## copper aluminium ditelluride (I-42d), -2.25% uniaxial strain parallel to [001]
HSE06 results
a-axis lattice constant: 6.124 Å
cell length c: 11.74 Å
crystallographic density D_x: 5.217 g/cm3
nearest-neighbor distance averaged over all atoms: 2.609 Å
minimum first-shell distance around Cu: 2.604 Å
maximum distance from Cu to its first-shell neighbors: 2.604 Å
measured: unstrained CuAlTe2 (chalcopyrite, I-42d): a = 5.976, c = 11.8 Å (298 K), density 5.5 g/cm³

## C2N2O6S2 (C2/c), at a pressure of 1.5 GPa
r2SCAN+D3(BJ) results
maximum distance from N to its first-shell neighbors: 1.279 Å
ΔV/V_0: -7.592 %

## NaSc2SbO6 (R3)
HSE06 results
CBM effective mass: 0.61 m0

## CoCu11 (C2/m)
HSE06 results
electronic density of states near the Fermi level (within about 0.4 eV): 0.234 states/eV per atom
spin polarisation near the Fermi level: -4.81 %
highest spin moment of any atom: 2.022 Bohr magnetons

## NiAl (P213)
PBEsol results
electronic density of states near the Fermi level (within about 0.2 eV): 0.351 states/eV per atom
c11: 302.1 GPa
c12: 99.26 GPa
c44: 77.86 GPa

## SnAu2Cl8 (P-1)
r2SCAN+D3(BJ) results
CBM effective mass: 1.02 m0

## Fe5Pb (P4/mmm), magnetic ordering: ferromagnetic
vdW-DF results
total magnetic moment per atom: 2.06 Bohr magnetons per atom

## Au3BiO6 (Cmmm)
r2SCAN results
electronic density of states near the Fermi level (within about 0.2 eV): 0.489 states/eV per atom

## In5BP3Sb3 (P3m1)
r2SCAN results
R(589 nm): 37.10 %
refractive index at 589 nm: 3.838
imaginary part of the refractive index at 589 nm: 1.000
refractive index at 193 nm: 1.059
imaginary part of the refractive index at 193 nm: 2.300

## HfPd8 (I4/mmm)
PBEsol results
cell volume per atom: 15.0 A^3/atom

## hafnium titanate (Pm), constrained to the HfZrO4 lattice
LDA (VWN) results
calculated smallest direct gap: 2.398 eV

## Rh3Ni3Ru2Al8 (P4/mmm), -0.5% (001) biaxial strain
LDA results
electronic density of states near the Fermi level (within about 0.4 eV): 0.350 states/eV per atom

## C7H7N5O2S (P-1)
r2SCAN+D3(BJ) results
lowest zone-center optical phonon frequency (negative if imaginary): 40.22 cm^-1

## TiVPtS6 (Cm), -3% (010) biaxial strain
r2SCAN+rVV10 results
total magnetic moment per atom: 0.11 Bohr magnetons per atom

## Zn7Cu (Fmmm), -4.5% biaxial strain in the (010) plane
PBEsol results
strain energy per atom: 28.94 meV/atom
mean in-plane stress σ_∥ (positive = tensile): -8.981 GPa

## CdFeRh4Al2 (P4/mmm)
PBEsol results
polycrystalline shear wave velocity: 3.099 km s⁻¹
Debye temperature derived from elastic moduli: 429.5 K

## CoCu2Al2 (Imm2)
PET-OMat-S (machine-learned potential) results
formation enthalpy: -0.16 eV atom⁻¹

## Ti2VMoSe8 (Pmm2)
rev-vdW-DF2 results
electronic density of states near the Fermi level (within about 0.4 eV): 0.554 states/eV per atom

## Ga2Al10AsP7Sb4 (Cm)
r2SCAN results
a-axis lattice constant: 40.60 Å
lattice constant b: 4.041 Å
cell length c: 6.967 Å
crystallographic density D_x: 3.504 g/cm3
nearest-neighbor distance averaged over all atoms: 2.438 Å
lattice parameter β (conventional cell): 99.86 degrees

## In3Ga4AlAs8 (Pm), +1% (010) biaxial strain
PET-OMat-S (machine-learned potential) results
strain energy per atom: 1.860 meV/atom
mean in-plane stress σ_∥ (positive = tensile): 1.121 GPa

## C10H6I6N2O2 (P-1)
evGW0@PBEsol results
calculated band gap E_g: 2.89 eV

## Li2MgC2O6 (R-3)
PBEsol results
remark: doubtful
CBM effective mass: 1.84 m0

## 2H-gallium monophosphide
GLLB-SC results
CBM effective mass: 0.19 m0
measured: GaP (F-43m): electron mass 0.25 m_e (n-type, cyclotron mass, B along [100], pulsed-field cyclotron resonance)

## Sn3Si2 (R-3m), -2% (0001) biaxial strain
PBEsol results
electronic density of states near the Fermi level (within about 0.2 eV): 0.113 states/eV per atom
strain energy per atom: 8.938 meV/atom
mean in-plane stress σ_∥ (positive = tensile): -2.476 GPa